Simulation summary

HSE06 gives a defect pair of Be incorporated on the Ga sublattice and Li incorporated on the Ga sublattice in beta-Ga2O3 (energetically preferred configuration in each charge state) (remark: the supercell may bias an open shell's anisotropy; not checked against measurements) a slope of the formation energy with tensile biaxial strain in the (001) plane (charge 0) of -165 meV/% and a slope of the formation energy with tensile strain under uniaxial stress along [100] (charge 0) of -142 meV/%. DD-r2SCAN predicts that C on O's site next to interstitial Cu in α-Al2O3 [R-3c] (in its lowest form at each charge) (remark: the spin is unsure; the supercell may bias an open shell's anisotropy; not checked against measurements) has a slope of the formation energy with tensile biaxial strain in the (001) plane (charge +1, Fermi level at the valence band top) of -135 meV/%, a slope of the formation energy with tensile strain under uniaxial stress along [100] (charge +1, Fermi level at the valence band top, minimum over orientations) of -53 meV/% and a slope of the formation energy with tensile strain under uniaxial stress along [100] (charge +1, Fermi level at the valence band top, maximum over orientations) of -37 meV/%. DD-r2SCAN predicts that a defect pair of S incorporated on the O sublattice and S incorporated on the O sublattice in alpha-quartz SiO2 [P3_221, No. 154] (energetically preferred configuration in each charge state) (remark: the supercell may bias an open shell's anisotropy; not checked against measurements) has a slope of the formation energy with tensile biaxial strain in the (001) plane (charge +1, Fermi level at the valence band top) of -128 meV/%, a slope of the formation energy with tensile strain under uniaxial stress along [100] (charge +1, Fermi level at the valence band top, minimum over orientations) of -57 meV/% and a slope of the formation energy with tensile strain under uniaxial stress along [100] (charge +1, Fermi level at the valence band top, maximum over orientations) of -50 meV/%. DD-r2SCAN predicts that F on O's site next to Si on Y's site in cubic Y2O3 [Ia-3] (in its lowest form at each charge) (remark: the supercell may bias an open shell's anisotropy; not checked against measurements) has a slope of the formation energy with tensile biaxial strain in the (001) plane (charge -1, Fermi level at the valence band top, minimum over orientations) of -92 meV/%, a slope of the formation energy with tensile biaxial strain in the (001) plane (charge -1, Fermi level at the valence band top, maximum over orientations) of -6 meV/%, a slope of the formation energy with tensile strain under uniaxial stress along [110] (charge -1, Fermi level at the valence band top, minimum over orientations) of -74 meV/% and a slope of the formation energy with tensile strain under uniaxial stress along [110] (charge -1, Fermi level at the valence band top, maximum over orientations) of 53 meV/%. DD-r2SCAN gives a defect pair of N incorporated on the O sublattice and Ti incorporated on the Hf sublattice in HfSiO4 [I4_1/amd, No. 141] (energetically preferred configuration in each charge state) (remark: the supercell may bias an open shell's anisotropy; not checked against measurements) a slope of the formation energy with tensile biaxial strain in the (001) plane (charge 0) of 132 meV/%, a slope of the formation energy with tensile strain under uniaxial stress along [100] (charge 0, minimum over orientations) of 45 meV/% and a slope of the formation energy with tensile strain under uniaxial stress along [100] (charge 0, maximum over orientations) of 81 meV/%. r²SCAN gives Re incorporated on the Mg sublattice in rock-salt MgO (energetically preferred configuration in each charge state) (remark: the supercell may bias an open shell's anisotropy; not checked against measurements) a slope of the formation energy with tensile biaxial strain in the (001) plane (charge +2, Fermi level at the valence band top) of -92 meV/% and a slope of the formation energy with tensile strain under uniaxial stress along [110] (charge +2, Fermi level at the valence band top) of -44 meV/%. HSE06 gives Y on Zr's site next to a vacancy of O in HfZrO4 [Pc] (an ordered alloy, in its lowest form at each charge) (remark: the supercell may bias an open shell's anisotropy; not checked against measurements) a slope of the formation energy with tensile biaxial strain in the (001) plane (charge +2, Fermi level at the valence band top) of -48 meV/% and a slope of the formation energy with tensile strain under uniaxial stress along [100] (charge +2, Fermi level at the valence band top) of 3 meV/%. HSE06 predicts that a defect pair of Al incorporated on the Sc sublattice and F incorporated on the O sublattice in cubic Sc2O3 (energetically preferred configuration in each charge state) (remark: the supercell may bias an open shell's anisotropy; not checked against measurements) has a slope of the formation energy with tensile biaxial strain in the (001) plane (charge 0, minimum over orientations) of 56 meV/%, a slope of the formation energy with tensile biaxial strain in the (001) plane (charge 0, maximum over orientations) of 76 meV/%, a slope of the formation energy with tensile strain under uniaxial stress along [110] (charge 0, minimum over orientations) of 8 meV/% and a slope of the formation energy with tensile strain under uniaxial stress along [110] (charge 0, maximum over orientations) of 50 meV/%. HSE06 predicts that a defect pair of a Ga-on-Sb antisite defect and a Ga-on-Sb antisite defect in GaSb-I (energetically preferred configuration in each charge state) (remark: the pair may not be bound; not checked against measurements) has a slope of the formation energy with tensile biaxial strain in the (001) plane (charge -3, Fermi level at the valence band top, minimum over orientations) of 32 meV/%, a slope of the formation energy with tensile biaxial strain in the (001) plane (charge -3, Fermi level at the valence band top, maximum over orientations) of 82 meV/%, a slope of the formation energy with tensile strain under uniaxial stress along [110] (charge -3, Fermi level at the valence band top, minimum over orientations) of 7 meV/% and a slope of the formation energy with tensile strain under uniaxial stress along [110] (charge -3, Fermi level at the valence band top, maximum over orientations) of 73 meV/%. HSE06 predicts that C on N's site next to Mg on Si's site in β-Si3N4 [P63/m] (in its lowest form at each charge) (remark: the supercell may bias an open shell's anisotropy; not checked against measurements) has a slope of the formation energy with tensile biaxial strain in the (001) plane (charge 0) of -366 meV/%, a slope of the formation energy with tensile strain under uniaxial stress along [100] (charge 0, minimum over orientations) of -151 meV/% and a slope of the formation energy with tensile strain under uniaxial stress along [100] (charge 0, maximum over orientations) of -40 meV/%. DD-r2SCAN predicts that a defect pair of Ta incorporated on the Hf sublattice and a H interstitial in ferroelectric orthorhombic HfO2 (energetically preferred configuration in each charge state) (remark: the supercell may bias an open shell's anisotropy; not checked against measurements) has a slope of the formation energy with tensile biaxial strain in the (001) plane (charge -1, Fermi level at the valence band top) of 49 meV/% and a slope of the formation energy with tensile strain under uniaxial stress along [100] (charge -1, Fermi level at the valence band top) of 44 meV/%. DD-r2SCAN predicts that a defect pair of Al incorporated on the Zr sublattice and Ta incorporated on the Zr sublattice in monoclinic ZrO2 [P2_1/c, No. 14] (energetically preferred configuration in each charge state) (remark: the supercell may bias an open shell's anisotropy; not checked against measurements) has a slope of the formation energy with tensile biaxial strain in the (001) plane (charge -1, Fermi level at the valence band top) of 241 meV/% and a slope of the formation energy with tensile strain under uniaxial stress along [100] (charge -1, Fermi level at the valence band top) of -8 meV/%. HSE06 gives a defect pair of Mg incorporated on the Ga sublattice and a missing Ga atom in 3C-GaP (energetically preferred configuration in each charge state) (remark: the pair may not be bound; not checked against measurements) a slope of the formation energy with tensile biaxial strain in the (001) plane (charge -4, Fermi level at the valence band top, minimum over orientations) of 17 meV/%, a slope of the formation energy with tensile biaxial strain in the (001) plane (charge -4, Fermi level at the valence band top, maximum over orientations) of 38 meV/%, a slope of the formation energy with tensile strain under uniaxial stress along [110] (charge -4, Fermi level at the valence band top, minimum over orientations) of 7 meV/% and a slope of the formation energy with tensile strain under uniaxial stress along [110] (charge -4, Fermi level at the valence band top, maximum over orientations) of 23 meV/%. HSE06 predicts that a defect pair of Hf incorporated on the Al sublattice and Sr incorporated on the La sublattice in rhombohedral LaAlO3 [R-3c, No. 167] (energetically preferred configuration in each charge state) (remark: rough, as the host's stress is far from linear; the supercell may bias an open shell's anisotropy; not checked against measurements) has a slope of the formation energy with tensile biaxial strain in the (001) plane (charge +1, Fermi level at the valence band top) of -334 meV/%, a slope of the formation energy with tensile strain under uniaxial stress along [100] (charge +1, Fermi level at the valence band top, minimum over orientations) of -110 meV/% and a slope of the formation energy with tensile strain under uniaxial stress along [100] (charge +1, Fermi level at the valence band top, maximum over orientations) of -45 meV/%. HSE06 gives Mo incorporated on the Sn sublattice in rutile SnO2 (energetically preferred configuration in each charge state) (remark: the supercell may bias an open shell's anisotropy; not checked against measurements) a slope of the formation energy with tensile biaxial strain in the (001) plane (charge 0) of 42 meV/% and a slope of the formation energy with tensile strain under uniaxial stress along [100] (charge 0) of 9 meV/%. r²SCAN predicts that a defect pair of Al incorporated on the Si sublattice and F incorporated on the O sublattice in zircon-type ZrSiO4 (energetically preferred configuration in each charge state) (remark: the supercell may bias an open shell's anisotropy; not checked against measurements) has a slope of the formation energy with tensile biaxial strain in the (001) plane (charge -1, Fermi level at the valence band top) of -127 meV/%, a slope of the formation energy with tensile strain under uniaxial stress along [100] (charge -1, Fermi level at the valence band top, minimum over orientations) of -82 meV/% and a slope of the formation energy with tensile strain under uniaxial stress along [100] (charge -1, Fermi level at the valence band top, maximum over orientations) of -39 meV/%.